Calculated properties

Lu3AlO6 (Cmc21)
functional: r2SCAN meta-GGA
lattice vibrational free energy at 50 K: 67 meV atom⁻¹
lattice vibrational free energy at 100 K: 65 meV atom⁻¹
lattice vibrational free energy at 200 K: 55 meV atom⁻¹
lattice vibrational free energy at 298 K: 39 meV atom⁻¹
lattice vibrational free energy at 600 K: -49 meV atom⁻¹
lattice vibrational free energy at 1000 K: -221 meV atom⁻¹

Bi2ZnMnO6 (#146)
functional: r2SCAN+U
lattice vibrational free energy at 50 K: 56 meV atom⁻¹
lattice vibrational free energy at 100 K: 54 meV atom⁻¹
lattice vibrational free energy at 200 K: 42 meV atom⁻¹
lattice vibrational free energy at 298 K: 22 meV atom⁻¹
lattice vibrational free energy at 600 K: -78 meV atom⁻¹
lattice vibrational free energy at 1000 K: -267 meV atom⁻¹

Cs2Gd6N2Te7 (#12)
functional: r2SCAN+rVV10
lattice vibrational free energy at 50 K: 24 meV atom⁻¹
lattice vibrational free energy at 100 K: 16 meV atom⁻¹
lattice vibrational free energy at 200 K: -12 meV atom⁻¹
lattice vibrational free energy at 298 K: -52 meV atom⁻¹
lattice vibrational free energy at 600 K: -216 meV atom⁻¹
lattice vibrational free energy at 1000 K: -494 meV atom⁻¹

BaSrSiS4 (#11)
functional: r2SCAN+rVV10
lattice vibrational free energy at 50 K: 39 meV atom⁻¹
lattice vibrational free energy at 100 K: 35 meV atom⁻¹
lattice vibrational free energy at 200 K: 16 meV atom⁻¹
lattice vibrational free energy at 298 K: -12 meV atom⁻¹
lattice vibrational free energy at 600 K: -141 meV atom⁻¹
lattice vibrational free energy at 1000 K: -369 meV atom⁻¹

ZnGeO3 (#62)
functional: r2SCAN meta-GGA
lattice vibrational free energy at 50 K: 70 meV atom⁻¹
lattice vibrational free energy at 100 K: 69 meV atom⁻¹
lattice vibrational free energy at 200 K: 61 meV atom⁻¹
lattice vibrational free energy at 298 K: 46 meV atom⁻¹
lattice vibrational free energy at 600 K: -35 meV atom⁻¹
lattice vibrational free energy at 1000 K: -197 meV atom⁻¹

Sr5NbN5 (#57)
functional: r2SCAN meta-GGA
lattice vibrational free energy at 50 K: 49 meV atom⁻¹
lattice vibrational free energy at 100 K: 46 meV atom⁻¹
lattice vibrational free energy at 200 K: 31 meV atom⁻¹
lattice vibrational free energy at 298 K: 8 meV atom⁻¹
lattice vibrational free energy at 600 K: -103 meV atom⁻¹
lattice vibrational free energy at 1000 K: -308 meV atom⁻¹

Ni2Co(PO4)2 (#4)
functional: r2SCAN+U
lattice vibrational free energy at 50 K: 87 meV atom⁻¹
lattice vibrational free energy at 100 K: 86 meV atom⁻¹
lattice vibrational free energy at 200 K: 79 meV atom⁻¹
lattice vibrational free energy at 298 K: 66 meV atom⁻¹
lattice vibrational free energy at 600 K: -7 meV atom⁻¹
lattice vibrational free energy at 1000 K: -155 meV atom⁻¹

Ag2HgSnSe2S2 (C2)
functional: r2SCAN+rVV10
lattice vibrational free energy at 50 K: 23 meV atom⁻¹
lattice vibrational free energy at 100 K: 15 meV atom⁻¹
lattice vibrational free energy at 200 K: -15 meV atom⁻¹
lattice vibrational free energy at 298 K: -56 meV atom⁻¹
lattice vibrational free energy at 600 K: -224 meV atom⁻¹
lattice vibrational free energy at 1000 K: -507 meV atom⁻¹